Simulation summary

low-density non-crystalline InGaZnO4 (mass density 4.75 g/cm³), O atom (bonded to 1 In, 1 Ga and 1 Zn; 3.92 Å from the defect) (the higher in shift of 2 such) at interstitial H (charge +1; as a hydroxyl; nearest metals Zn at 2.5 Å, Ga at 2.6 Å, Zn at 2.6 Å, In at 2.6 Å and In at 2.8 Å) / r²SCAN (remark: not checked against measurements; a learned potential made the glass; without the cell's charged background, about 0.2 eV higher per unit of positive charge; with the core hole its sign may differ) / O 1s binding energy shift without final-state effects, relative to the O average in the defect-free film -0.12 eV / initial-state oxygen 1s core-electron binding energy minus that of the same atom without the defect -0.02 eV
gas-phase DEA reaction SnOCl + e⁻ → SnCl⁻ + O / PBE0-D3(BJ)//ωB97X-D3(BJ) (remark: not checked against measurements) / thermodynamic threshold (T = 0 K) 1.97 eV
aqueous cleavage of the Si-H bond of Si(NH2)3-H (a cluster model of hydrogen-rich nitride or polysilazane) by OH⁻, 3 additional explicit water molecules, 1 M etchant, associative mechanism / ωB97M-V/SMD//B3LYP-D4 (remark: this method missed its lab check) / Gibbs energy ΔG of the post-reactive complex relative to the reactants at infinite separation (25 °C) -75.9 kJ mol⁻¹
aqueous cleavage of the Si-H bond of Si-H at a corner of a ten-atom cage cut from silicon and capped with H, as on a (111) face (a cluster model of silicon) by HF2⁻, 3 additional explicit water molecules, 1 M etchant, associative mechanism / LC-ωPBE-D3(BJ)/SMD//B3LYP-D4 (remark: this method missed its lab check) / complexation free energy at 25 °C (reactant complex minus separated reactants) 29.9 kJ mol⁻¹ / Gibbs energy change at 25 °C on going from the separated reactants to transition state 1 (Si-F formation accompanied by 2 H transfers) 80.8 kJ mol⁻¹ / free energy of the adduct intermediate relative to the isolated reactants at 25 °C 75.7 kJ mol⁻¹ / Gibbs free energy ΔG at 25 °C of the second transition state, in which the Si–H bond breaks and hydrogen is transferred, referenced to infinitely separated reactants 135.5 kJ mol⁻¹ / Gibbs energy ΔG of the post-reactive complex relative to the reactants at infinite separation (25 °C) 5.5 kJ mol⁻¹
reaction H2O2 + GeF3(OSiH3) → GeF3(OOH) + SiH3(OH) in aqueous solution, 1 M undissociated species in pure water, implicit solvent only / ωB97M-V/SMD//B3LYP-D4 (remark: checked against only a few measurements) / Δ_rG(25 °C) 28.3 kJ mol⁻¹ / electronic energy of reaction 29.9 kJ mol⁻¹
hydrogen-passivated germanium (110) surface, reaction BCl3(g) + H* → BCl2* + HCl(g) (exchange with a surface group; the two bonds swap partners) at a surface Ge atom, cell cross-section 1.36 nm² parallel to the surface / transition-state theory on r2SCAN+rVV10 (remark: not checked against measurements) / log10(rate/s⁻¹) per free site from the gas at 1 Torr, 300 °C -10.4 / log10(rate/s⁻¹) per free site from the gas at 1 Torr, 400 °C -8.5 / log10(rate/s⁻¹) per free site from the gas at 1 Torr, 500 °C -7.1 / log10[k(300 °C)/s⁻¹], starting from the adsorbed state -2.0 / log10[k(400 °C)/s⁻¹], starting from the adsorbed state 0.1 / log10[k(500 °C)/s⁻¹], starting from the adsorbed state 1.7
the gas-phase reaction CoCl2(tmeda) + SiH4 → CoHCl(tmeda) + SiH3Cl, tmeda: tetramethylethylenediamine / ωB97M-V//PBE0-D3(BJ) (remark: not checked against measurements; oxidative addition wasn't searched) / one-step barrier height in enthalpy at 298 K with respect to the free reactants 109.1 kJ mol⁻¹ / single-step Gibbs energy of the transition state relative to separated reactants at 298 K and 1 bar 155 kJ mol⁻¹ / single-step Gibbs energy of the transition state relative to separated reactants at 500 K and 1 bar 188 kJ mol⁻¹ / single-step Gibbs energy of the transition state relative to separated reactants at 700 K and 1 bar 220 kJ mol⁻¹
amorphous HfAl2O5, reaction Hf-O + H2O → Hf-OH + H-O of one molecule with one Hf-O bond, at one 2.07 Å bond picked for a low transition state, with the attacked Hf bonded to 7 O, and the leaving O to 2 Al and 1 Hf at angles of 103° and 104° to the bond / rev-vdW-DF2 on r2SCAN+rVV10 geometries (remark: not checked against measurements; a learned potential made the glass; other bonds change too; the search is unsure in glasses with a metal; includes a lasting rearrangement of the glass) / pre-reaction complex (PRC) formation energy from the free gas molecule and the empty glass host -0.06 eV
surface reaction MoNI2(ads) → MoNI(ads) + I(ads) on the Mo/N-terminated (001) plane of β-Mo2N / harmonic transition-state theory on rev-vdW-DF2 (remark: this method missed its lab check on barriers; the saddle has no imaginary mode on a rigid slab) / 200 °C forward rate constant, log10(k/s⁻¹) 12.2 / 300 °C forward rate constant, log10(k/s⁻¹) 12.2 / 400 °C forward rate constant, log10(k/s⁻¹) 12.2 / log10 of the reverse rate constant in s⁻¹ at 300 °C, per site at unit coverages 7.5
Si3≡Si• dangling bond near the Si2N2O/Si(001) interface, 1.0 Å into the Si from interface 2, total charge +1, reaction: Si-H → bare Si + H in a nearby bond / HISS (remark: one path at one site in one model; the same calculation in HSE06 missed its lab check) / energy of the transition state relative to the neutral passivated site alone and a hole at the valence edge of Si 2.09 eV
surface reaction SiH3SiH_ads → SiH3_ads + SiH_ads on NbSi2(10-12), Si termination / harmonic transition-state theory on RPBE//rev-vdW-DF2 / 200 °C forward rate constant, log10(k/s⁻¹) 6.4 / 300 °C forward rate constant, log10(k/s⁻¹) 7.5 / 400 °C forward rate constant, log10(k/s⁻¹) 8.2 / log10 of the reverse rate constant in s⁻¹ at 300 °C, per site at unit coverages 4.4
an O vacancy with added N near the interface of amorphous Al2O3 on amorphous InGaZn4O7, 0.4 Å into the amorphous Al2O3 from interface 2 / r²SCAN (remark: one site in one model; the same calculation in HSE06 missed its lab check) / E(+1/-1) − E_V, with E_V of amorphous InGaZn4O7 0.58 eV
AlF2 + Cl⁻ channel of DEA to gaseous AlF2Cl / r2SCAN-D4//ωB97X-D3(BJ) (remark: not checked against measurements) / thermodynamic threshold (T = 0 K) 1.33 eV
clean tungsten (110) surface, reaction [C7H18NSi]* + Hf(NMe2)4 → NMe2* + [C7H18NSi]Hf(NMe2)3* (Hf(NMe2)4 = tetrakis(dimethylamido)hafnium) at a full inhibitor layer of (diethylamino)trimethylsilane (bound by SiMe3(NEt2) → SiC7H18N* + ½ H2; 2.0 per nm²), 1.48 nm² slab cell, gas phase at 10 Pa / transition-state theory on rev-vdW-DF2//r2SCAN+rVV10 (remark: not checked against measurements; an unconfirmed saddle; its electronic state is in doubt; the product can fall back, so it assumes a further step that takes 1 s; with estimated vibrations) / log₁₀ of the net reaction rate per surface site (s⁻¹) at 150 °C, side reactions ignored -27.6 / log₁₀ of the net reaction rate per surface site (s⁻¹) at 250 °C, side reactions ignored -23.7 / log₁₀ of the net reaction rate per surface site (s⁻¹) at 350 °C, side reactions ignored -21.9
amorphous 2:1:3 indium-gallium-zinc oxide, O atom (neighbours Zn at 1.91 Å (which has 4 O), Zn at 1.91 Å (4 O), Zn at 1.96 Å (4 O), Zn at 2.30 Å (5 O); 2.58 Å from the defect) at an O vacancy (charge +2; the missing O was bonded to 1 In and 2 Zn; nearest metals Zn at 2.2 Å, Zn at 2.3 Å, In at 2.4 Å, Zn at 3.1 Å and In at 3.1 Å) / r²SCAN (remark: not checked against measurements; a learned potential made the glass; without the cell's charged background, about 0.2 eV higher per unit of positive charge; with the core hole its sign may differ) / O 1s binding energy shift without final-state effects, relative to the O average in the defect-free film -0.16 eV / initial-state oxygen 1s core-electron binding energy minus that of the same atom without the defect 0.85 eV
gaseous ZrMeF, name: fluoro(methyl)zirconium / PBE0-D3(BJ)//ωB97X-D3(BJ) (remark: not checked against measurements) / vertical detachment energy of the anion 0.76 eV
diamond cubic Si, Va(Si)-Li(i) pair, charge +1, spin 1, about Cs symmetry, nucleus: Si with 4 Si at 2.36 to 2.38 Å, 6.86 Å from the atom with the most spin / DD-PBE0 on HSE06 geometries / local spin population from Voronoi analysis 0.033 electrons
amorphous MoO3 slab with a surface OH density of 4.1 per nm², modeling the native oxide on molybdenum, reaction Ru(tmm)(CO)3 → Ru(tmm)(CO)2* + CO (Ru(tmm)(CO)3 = tricarbonyl(trimethylenemethane)ruthenium), cell footprint 1.46 nm² / r2SCAN+rVV10 (remark: its electronic state is in doubt; may be too low, as electrons probably enter the slab's coarsely sampled conduction band; one patch of a glass that a learned potential made) / Ru–O separation at the saddle point for the bond that forms 2.40 Å / Ru–C separation at the saddle point for the bond that breaks 2.63 Å / lower bound on ν_imag of the transition state 118 cm⁻¹
a free-standing (001) film of 2 cation layers cut from α-PbO2-type (Pbcn) GeO2, indexed on a 4.3 × 5.3 × 4.8 Å cell, bare / LDA on r2SCAN+rVV10 geometries (remark: not checked against measurements; the film left that phase as it relaxed, and what it became depends on the search) / surface excess energy per unit area relative to the parent crystal, averaged over both sides 1.196 J/m^2 / total energy minus that of the bulk rutile (P42/mnm) phase 946.5 meV per cation / vacuum-level difference ΔE_vac between the two sides (absolute value) 0.00 eV
amorphous In-Zn oxide (In:Zn = 2:1), In atom (bonded to 5 O; to 6 O without the defect; 2.07 Å from the defect) at an O vacancy (charge +2; the missing O was bonded to 4 In; nearest metals In at 2.0 Å, In at 2.1 Å, In at 2.3 Å, In at 2.6 Å and In at 3.4 Å) / HSE06 on r2SCAN geometries (remark: such values missed their lab check, which had only other elements; a learned potential made the glass) / C_Q(¹¹⁵In) -329 MHz
amorphous Ga-Zn-O with Ga:Zn = 5:1, Ga atom (neighbours O at 1.84, 1.88 and 1.89 Å; H at 1.86 Å; nearest metal Ga at 2.67 Å; 1.53 Å from the defect) at an O vacancy holding one H (charge 0; as H on metal; the missing O was bonded to 3 Ga; nearest metals Ga at 1.5 Å, Ga at 1.8 Å, Ga at 2.1 Å, Ga at 3.2 Å and Ga at 3.7 Å) / r²SCAN (remark: a learned potential made the glass; this form is never the stable one in HSE06) / l = 0 component of the spin population in the atom's PAW augmentation sphere 0.034 electrons / p-electron spin moment of the atom within its PAW sphere 0.045 electrons / d component of the site-projected spin magnetisation (PAW sphere) 0.019 electrons
amorphous In-Zn oxide (In:Zn = 1:5), Zn atom (bonded to 4 O; 3.86 Å from the defect) at interstitial H (charge -1; as H on metal; nearest metals Zn at 1.7 Å, Zn at 1.9 Å, Zn at 2.3 Å, Zn at 2.6 Å and Zn at 3.1 Å) / LAK on r2SCAN geometries (remark: such values missed their lab check; a learned potential made the glass; usually not the lowest form at this charge) / QCC C_Q for Zn-67 29.7 MHz
amorphous In-Ga-O with In:Ga = 3:1, In atom (neighbours O at 2.17, 2.20, 2.23, 2.27, 2.30 and 2.39 Å; H at 1.97 Å; nearest metal In at 3.28 Å; 1.97 Å from the defect) at an O vacancy holding two H (charge 0; as two H on metals; the missing O was bonded to 3 In; nearest metals In at 1.9 Å, In at 2.1 Å, In at 2.1 Å, In at 3.7 Å and In at 3.7 Å) / HSE06 on r2SCAN geometries (remark: such values missed their lab check, which had only other elements; a learned potential made the glass) / C_Q(¹¹⁵In) 80 MHz / EFG asymmetry parameter η 0.86
gas-phase dissociation Mo(NtBu)2Br → Mo(NtBu)Br + NtBu / ωB97M-V//ωB97X-D3(BJ) (remark: not checked against measurements) / ΔE_diss(0 K) 4.31 eV